Computed values

At the DFT (PBEsol) level, tetragonal Ba4O12PbSnZr2 (I4/mmm) shows a ΔH_mix relative to Ba2ZrSnO6 (P4/mmm) and Ba2ZrPbO6 (P4/mmm) of -1.321 meV per atom.